Computed values

We ran r2SCAN+rVV10 on monoclinic Tl₃HoEr₂Te₆ (C2/m) and found that its volume is 33.5 Å³/atom. When Ca2ScPt2 (C2/c) is calculated with r2SCAN, the bulk modulus is 65 GPa. When tetragonal Ac₃O₄I (P4/mmm) is calculated with HSE06, the computed band gap is 3.85 eV. We ran r2SCAN+rVV10 on the 121Sb Mössbauer spectrum of La6SiSb2S3 (C2/m) and found that its isomer shift against InSb (Sb) is 1.12 mm/s, its quadrupole coupling (Sb) is -0.86 mm/s, its field gradient Vzz (Sb) is 1.96 ×10²¹ V/m² and its field gradient's asymmetry (Sb) is 0.66.